First-principles data

* Ta3Ti2C5 (space group I4/mmm): PET-MAD-S 1.6 (machine-learned potential) formation energy -0.89 eV/atom
* Ba2SrTi3O9 (space group Amm2): PW91 (remark: doubtful: it includes the strain energy of another functional's geometry) formation energy -3.14 eV/atom
* LaBiFe2O6 (space group R32): DFT-LDA (remark: doubtful: it includes the strain energy of another functional's geometry) formation energy -2.15 eV/atom
* TiMoSe2Te2, 2D sheet: rVV10 (remark: doubtful: it includes the strain energy of another functional's geometry) formation energy -0.38 eV/atom
* GaScSi2O7 (space group C2): r2SCAN meta-GGA formation energy -2.99 eV/atom
* HfSnO4 (space group P-4m2): revPBE (remark: doubtful: it includes the strain energy of another functional's geometry) formation energy -2.26 eV/atom
* GaAl2P3 (space group P-3m1): PET-OMat-S (machine-learned potential) formation energy -0.23 eV/atom
* CaIn2 (space group P6_3/mmc): GGA-PBEsol formation energy -0.50 eV/atom
* GaB2P3 (space group P3m1): MS2 (remark: doubtful: it includes the strain energy of another functional's geometry) formation energy -0.21 eV/atom
* LiBaLaHf3O9 (space group P3m1): GGA-PBE formation energy -3.25 eV/atom
* digallium pentatelluride (Ga2Te5) (space group I4/m): GGA-PBEsol formation energy -0.21 eV/atom
* LiTaO3 (space group R-3c): GGA-PBE formation energy -2.72 eV/atom [expt.: LiTaO3 (hexagonal, R3c): formation enthalpy = -1419.2 kJ/mol (298 K)]
* perovskite sodium manganese trifluoride: PBE+U formation energy -2.98 eV/atom
* Pb2HfSnO6 (space group I4/m): GGA-PBE formation energy -1.99 eV/atom
* Li2HfCoP2 (space group P-4m2): GGA-PBE formation energy -0.71 eV/atom
* SnGe3Si2N8 (space group Pm): PBE+D3(BJ) (remark: doubtful: it includes the strain energy of another functional's geometry) formation energy -0.30 eV/atom
* SnSSe (space group P3m1), P3m1 order with 40% unlike pairs: r2SCAN meta-GGA (remark: doubtful: it includes the strain energy of another functional's geometry) formation energy -0.44 eV/atom
* Ba3TaPb2O9 (space group P4/mmm): SevenNet-l3i5 (machine-learned potential) formation energy -2.17 eV/atom
* SiSn (space group Fm-3m): GGA-PBEsol formation energy 0.26 eV/atom
* Co3Au3PdZn (space group P4mm): GGA-PBEsol formation energy 0.09 eV/atom
* Cs2SnSe3 (space group C2/m): MACE-MPA-0+D3(BJ) (machine-learned potential) formation energy -0.97 eV/atom
* Ba2TaSnO6 (space group P4/mmm): DFT-LDA formation energy -2.96 eV/atom
* Hf2Zr3O10 (space group C2/m): LAK (remark: doubtful: it includes the strain energy of another functional's geometry) formation energy -3.78 eV/atom
* LiBiZr2O6 (space group R3): MACE-MPA-0 (machine-learned potential) formation energy -2.72 eV/atom